Calculated properties

rhombohedral BTO, point defect Fe_Ti by DFT-HSE06 (remark: a charge may not be stable; the carriers may be the host's own; a further charge may be stable; this method missed its lab check) → highest thermodynamically stable charge state 4 e
Ni3Si (Pm-3m), dissolved Li, rich limits set by the pure elements or spontaneous vacancies, ignoring other compounds by RPBE on r2SCAN geometries (remark: not checked against measurements) → Q_int (equilibrium, Ni-rich, from the most stable site) 3.33 eV, Q_int (equilibrium, Si-rich, from the most stable site) 3.73 eV
the product complex of the gas-phase silylation Ti(CH3CH(CH3)O)4 + SiH4 → Ti(CH3CH(CH3)O)3(SiH3) + CH3CH(CH3)OH, singlet by ωB97X-D3(BJ) → r_Ti–O (bond cleaved in the reaction) 2.24 angstrom, Ti-O MBO (bond broken on reaction) 0.34, r_H–Si (bond cleaved in the reaction) 3.88 angstrom, H-Si MBO (bond broken on reaction) 0.00, distance between the Ti and Si atoms that become bonded in the reaction 2.57 angstrom, Mayer bond index of the Ti-Si bond that the reaction creates 0.88
wurtzite aluminum nitride, point defect Na_Al, charge +1, spin 3/2, about C3v symmetry, nucleus: N with 4 Al at 1.87 to 1.90 Å, 2.85 Å from the atom with the most spin, mean of 6 alike by r2SCAN on HSE06 geometries → ¹⁴N nuclear quadrupole coupling constant -0.08 MHz, ∫(ρ↑ − ρ↓) dV over the atom's Voronoi cell 0.051 electrons
zinc-blende gallium(III) arsenide (F4̄3m), Mg_Ga-N_As associate, in its lowest form at each charge by DFT-HSE06 → ΔEf (q = -1, EF = E_VBM) at a hydrostatic volume change ΔV/V0 = -1.5% -170 meV, ΔEf (q = -1, EF = E_VBM) at a hydrostatic volume change ΔV/V0 = +1.5% 160 meV, E_f(ε) − E_f(0) for charge state q = -1 with EF at the VBM, biaxial strain ε = -2% in the (001) plane, most favorable orientation -358 meV, E_f(ε) − E_f(0) for charge state q = -1 with EF at the VBM, biaxial strain ε = +2% in the (001) plane, most favorable orientation 93 meV, formation energy at -1% strain under [110] uniaxial stress relative to the unstrained crystal, charge state -1, energetically most favourable orientation, Fermi level at the valence band maximum -134 meV, formation energy at +1% strain under [110] uniaxial stress relative to the unstrained crystal, charge state -1, energetically most favourable orientation, Fermi level at the valence band maximum 16 meV
reaction MoCp2Cl2* → MoCp2Cl* + Cl* on Mo(110) by optB88-vdW//rev-vdW-DF2 (remark: the same calculation in rev-vdW-DF2 missed its lab check; it probably has a faster way to split; further bonds break past the saddle) → energy barrier for the surface reaction from the adsorbed initial state 0.28 eV, transition-state level on the energy profile, with the gas-phase reactant as zero -2.81 eV
bare hexagonal La2O3(0001), band of the umbrella of CH3 bonded to Si (3 modes per cell) at the reacting site after the step SiMe3(NMe2) → SiMe3* + NMe2*, 1.2 nm² cell by DFT-PBEsol (remark: such values missed their lab check in r2SCAN+rVV10; the product may have lower forms) → intensity-weighted band center in the harmonic approximation 1216 1/cm
otherwise clean Si(001)-2×1, band of the Sn-H stretch of SnH bonded to three Si (one mode per cell) at the reacting site before the step H* + H* → H2(g) (at the two atoms of one dimer (Si-H and Sn-H)), 2.4 nm² cell by DFT-PBEsol → mean bond length ⟨r⟩ of the stretching bonds 1.720 angstrom
HBr adsorbate on D0₂₃-type ZrAl₃(110), Al termination by rev-vdW-DF2 (remark: this method missed its lab check) → ΔE_ads (negative for stable adsorption) -0.31 eV
lone Co adatom at a square-microfaceted A step on Pt(111) by RPBE (remark: the same calculation in r2SCAN+rVV10 missed its lab check on metal adatoms) → adsorption energy at the base of the step, with respect to an isolated atom (negative means binding) -4.160 eV
wurtzite GaN (P63mc), Sc on Ga's site next to a vacancy of Ga, charge -2, spin 1/2, about C1 symmetry, nucleus: N with 3 Ga at 1.92 to 1.93 Å, with the most spin by r2SCAN on HSE06 geometries (remark: in a test radical the isotropic part was over 25% off the all-electron value) → isotropic ¹⁴N hfcc 60.9 MHz, nitrogen-14 anisotropic hyperfine parameter (A∥ − a)/2 36.8 MHz
clean monoclinic HfO₂(1̄11) surface, etch step *HfF + HF(g) → *HfF-F + H (on 1 O), where F is shared with Hf (HF splitting its H-F bond; once the site has reacted with 1 HF), 1.31 nm² cell by r2SCAN+rVV10 (remark: not checked against measurements; a higher saddle may lie on the way; the saddle covers only a later part of the step; the saddle covers only part of the step) → activation barrier in the reverse direction 0.05 eV
amorphous Ga2O3, O atom (bonded to 3 Ga at 1.83 to 2.00 Å), defect-free, quenched sample 8 by r2SCAN with semicore states (remark: such values missed their lab check; a learned potential made the glass) → ¹⁷O quadrupole coupling C_Q (eQV_zz/h) 5.49 MHz
yttrium aluminum garnet (Y₃Al₅O₁₂), point defect Pdᵢ by DD-RSH-CAM (remark: a lower state may be missing; less sure for a partly filled d or f shell; the host's gap may be too wide; this method missed its lab check) → (3+/2+) CTL above the VBM 1.86 eV, (3+/2+) CTL below the CBM 6.22 eV, (2+/+) CTL above the VBM 3.55 eV, (2+/+) CTL below the CBM 4.53 eV, (+/0) CTL above the VBM 4.88 eV, (+/0) CTL below the CBM 3.20 eV
polar orthorhombic (Pca21) HfO2 with Si on 3.12% of the cation sites and Ti on 3.12% of the cation sites, stress-free, one quasi-random Hf30SiTiO64 cell, uniform polarization reversal with oxygen crossing the cation planes, through Pbcm by DFT (LDA) (remark: not checked against measurements) → energy barrier for polarization reversal 158.0 meV per formula unit, E_reversed − E_initial (dopants fixed in place) -1.1 meV per formula unit, ½ΔP on switching, c-axis component 72.6 μC/cm²
the gas-phase ion-pair formation e⁻ + Zr(NMe2) → Zr⁻ + NMe2⁺ (rearranged) + e⁻ by CCSD(T)//ωB97X-D3(BJ) (remark: not checked against measurements; a ground state's spin is unsure; an atom's spin-orbit lowering may be too small) → thermodynamic threshold energy at 0 K 9.05 eV
amorphous InGaZnO_x (In/Ga/Zn molar ratio 1/4/1), O atom (neighbours Ga at 1.95 Å (which has 4 O), Ga at 2.02 Å (5 O), Zn at 2.03 Å (4 O), Ga at 2.09 Å (5 O); 2.08 Å from the defect) at an O vacancy holding one H (charge -1; as H on metal; the missing O was bonded to 1 In, 1 Ga and 2 Zn; nearest metals Zn at 1.9 Å, Zn at 2.0 Å, Ga at 2.2 Å, In at 2.2 Å and Ga at 3.4 Å) by LAK ΔSCF on r2SCAN geometries (remark: not checked against measurements; a learned potential made the glass; metals trap two of the electrons, and in HSE06 such forms are almost never as stable as charge +1; includes a lasting rearrangement of the glass; without the cell's charged background, about 0.2 eV higher per unit of positive charge) → O 1s XPS binding energy shift vs. the mean over O atoms in the defect-free film 0.93 eV
layered hexagonal (held flat) GaN with Be on 25% of the cation sites and Zr on 25% of the cation sites, stress-free, one quasi-random Ga24Be12Zr12N48 cell by r2SCAN+rVV10 (remark: not checked against measurements) → a-axis lattice parameter 3.315 angstrom, unit-cell edge c 4.741 angstrom
indium zinc oxide (amorphous, 1 In per 5 Zn), Zn atom (bonded to 4 O at 1.94 to 2.02 Å) (the higher in coupling of 2 such), defect-free, quenched sample 4 by LAK on r2SCAN geometries (remark: such values missed their lab check; a learned potential made the glass; the sign means little, as η is near 1) → ⁶⁷Zn NQCC (C_Q) 22.3 MHz
free-standing (010) slab of polar orthorhombic (Pca21) HfO₂ with 6 cation layers, polar axis c, 2×1 cell, bare, doped with 2 Y for Hf and 1 O vacancy per 53 Å² cell, dopants in the outermost cation layer at the face with the higher vacuum level before doping by one-shot HSE06 on r2SCAN+rVV10 orbitals and geometries (remark: the same calculation in r2SCAN+rVV10 missed its lab check; includes the doped film's leaving its phase with the dopants in the middle) → dopant segregation energy E_seg referenced to the film's middle layers (negative when segregation is favoured) 0.354 eV per Y
F-43m InAs containing 2.8×10²⁰ cm⁻³ of Y_In defects (1.56% of In sites), periodic array of neutral dopants, at the undoped r2SCAN+rVV10 lattice, no spin-orbit coupling by TASK on r2SCAN geometries (remark: not checked against measurements) → number of itinerant carriers in the host bands per dopant 0.00
bilayer of BiTeCl (Te-Bi-Cl from the bottom) in AbC CbA stacking, sites lettered from the bottom, anions in capitals by optB86b-vdW (remark: not checked against measurements; sensitive to the choice of valence shells) → stacking energy ΔE_stack relative to the AbC AcB registry 88.87 meV per unit cell, perpendicular distance between facing atomic planes of neighbouring layers 3.793 angstrom
monoclinic zirconium dioxide (P2₁/c), Sr_Zr-Ta_Zr associate, charge 0, spin 1/2, about C1 symmetry, nucleus: Zr with 7 O at 1.98 to 2.47 Å, 2.1 Å from the atom with the most spin by PBEsol on HSE06 geometries (remark: this charge is never the stable one; the isotropic part lacks core polarization) → Zr-91 spin-dipolar hyperfine constant A_dip (A∥ = A_iso + 2A_dip) -1.25 MHz
AP-stacked bilayer of GaSe-structured InS with the AbbA BaaB stacking sequence, sites lettered from the bottom, anions in capitals by HSE06 on r2SCAN+rVV10 geometries (remark: not checked against measurements) → theoretical band gap 2.3 eV